DFT results

r²SCAN run on beta-B2O3 (Cmc21) finished: heat of formation = -2.5 eV/atom [measured: B2O3 (phase not stated): formation enthalpy = -1272.8 kJ/mol (298 K, crystalline)]
r²SCAN+rVV10 run on TlCdI3 (Pnma, #62) finished: heat of formation = -0.7 eV/atom
r²SCAN+rVV10 run on USb2O6 (C2/m, #12) finished: heat of formation = -2.3 eV/atom
r²SCAN run on mazorite (Ba3(PO4)2) finished: heat of formation = -3.2 eV/atom [measured: formation enthalpy = -4174 kJ/mol (298.15 K)]
r²SCAN run on LiSi5BO12 (P2, #3) finished: heat of formation = -2.9 eV/atom
r²SCAN+rVV10 run on Cs2HfCl6 (Fm-3m) finished: heat of formation = -2.4 eV/atom
r²SCAN run on Mo2BC (Cmcm, #63) finished: heat of formation = -0.3 eV/atom
rev-vdW-DF2 run on BaCaH4 (Pmc21, #26) finished: heat of formation = -0.6 eV/atom
rev-vdW-DF2 run on orthorhombic GeSe finished: heat of formation = -0.2 eV/atom [measured: formation enthalpy = -50.3 kJ/mol (298.15 K, fluorine combustion calorimetry)]
r²SCAN+rVV10 run on PbCdBr3 (P-3m1, #164) finished: heat of formation = -0.9 eV/atom
r²SCAN run on BiPO4 (Cmcm, #63) finished: heat of formation = -2.0 eV/atom [measured: BiPO4 (monoclinic, P21/c): formation enthalpy = -1173 kJ/mol]
r²SCAN run on YF3 (P63/mmc, #194) finished: heat of formation = -4.4 eV/atom [measured: YF3 (Pnma): formation enthalpy = -1720.8 kJ/mol]
r²SCAN+rVV10 run on BaAuSi (P63/mmc) finished: heat of formation = -0.7 eV/atom
r²SCAN run on CuAu-ordered AgInS2 finished: heat of formation = -0.6 eV/atom
r²SCAN run on Ca3IrO (Pm-3m, #221) finished: heat of formation = -1.3 eV/atom
r²SCAN run on DyCo2RuB2 (Cmmm, #65) finished: heat of formation = -0.5 eV/atom